monoclinic CoNi₃Ge₂Si₂ in Pm, no. 6 by GGA-PBE (remark: doubtful: it includes the strain energy of another functional's geometry) => ΔHf -0.4 eV atom⁻¹
ordered AlSe₀.₇₅S₀.₂₅, nanosheet by PET-MAD-S 1.6 (machine-learned potential) => ΔHf -0.9 eV atom⁻¹
rhombohedral GeSi₂C₂ in R3m, no. 160 by rev-vdW-DF2 => ΔHf 0.6 eV atom⁻¹
Na6SiTe in P-6m2 by optB88-vdW (remark: doubtful: the cell isn't fully relaxed) => ΔHf -0.3 eV atom⁻¹